DFT results

crystal	symmetry	system	functional	result
monoclinic lanthanum vanadate	-	Sn dopant on a vanadium site (Sn_V), site fraction 1/4	HSE	lattice constant a 6.847 Å; lattice constant b 7.315 Å; lattice constant c 8.296 Å; mean distance from the doped site to its 4 nearest neighbours 1.972 Å; change in volume per atom 2.976 %
Al2PAs	P3m1, no. 156	neutral native As interstitial (As_i), 64-atom supercell, referenced to the pure elements	r²SCAN	defect formation energy 3.79 eV